With transition-state theory on HSE06-D3(BJ)//r2SCAN+rVV10, we obtain for the reaction O-H* + POCl3 → O-POCl2* + HCl (first ligand exchange) on SiO2(101) (α-cristobalite, 4.9 single silanols/nm²) (1.63 nm² cell) (remark: r2SCAN+rVV10 missed its lab check on barriers) a log10 k for the surface reaction of the adsorbed reactant (k in s⁻¹, 300 °C) of -2.1 and a log10 k for the surface reaction of the adsorbed reactant (k in s⁻¹, 400 °C) of -0.1. With r²SCAN, we obtain for a defect pair of H at an interstitial site and a Ta-for-Hf substitution (H_i–Ta_Hf) in baddeleyite-type hafnium oxide (charge -1, C1 symmetry, local vibrational mode: the 2nd highest of 3) a fractional contribution of the defect's hydrogen atom to the kinetic energy of the mode of 0.96 and a fraction of the mode's kinetic energy on one O atom 2.15 Å from the defect H atom of 0.02.